Computed values

Calculations on a neutral missing Te atom (v_{Te}) (site 5 of 7) in Cd1 Te7 Zn6 (space group R3m) (42-atom cell) with GGA-PBEsol yield a calculated widest gap near the Fermi level of 0.927 eV and a calculated gap between filled and empty levels of 0.927 eV.
Calculations on Ag substituting for Nb in wolframite-type ScNbO4 (space group P2/c) (1 in 4) with r²SCAN yield a substitution energy of 12.74 eV.
With r²SCAN, we obtain for the (001) As1 Sc1 Se1 surface (space group Pnma) (4.5 Å film) a surface energy of 0.36 J/m².
Calculations on Zn substituting for Si in SiO2 (space group P6322) (1 in 12) with r²SCAN yield a substitution energy of 9.72 eV.
With r²SCAN, we obtain for Ba5 S1 Se3 Te1 (space group Cm) a calculated band gap of 2.25 eV.
With r²SCAN, we obtain for the (100) Fe2 Ni1 surface (space group Pnma) (10.0 Å film) a surface energy of 2.40 J/m².
With SG4, we obtain for Ti6TeSe (space group Pm-3) a bulk modulus of 126 GPa.
Calculations on Br4 H2 Li1 Rb1 (space group I222) with PET-MAD-S 1.6 (machine-learned potential) yield a volume of 27.3 Å³ per atom.
With GGA-PBEsol, we obtain for the (010) Au2 Ga1 Sn2 surface (space group Cmc2₁) (19.4 Å film) a density of states within about 0.2 eV of the Fermi level of 0.292 states/eV per atom.
With PET-OMAD-S (machine-learned potential), we obtain for a neutral missing Pd atom (v_{Pd}) (site 5 of 5) in La3 Pd12 Ti1 (space group P4/mmm) (32-atom cell, from the pure elements) a formation energy of 1.49 eV.
Calculations on Nb1 Si3 Ta3 (space group Cmcm) with SevenNet-l3i5 (machine-learned potential) yield a transverse speed of sound in a polycrystal of 1.961 km/s and an elastic Debye temperature of 262.2 K.
Calculations on the (11-20) surface of CsGeBiBr6 (space group P312) (7.3 Å film) with HSE06 yield a calculated band gap of 3.56 eV.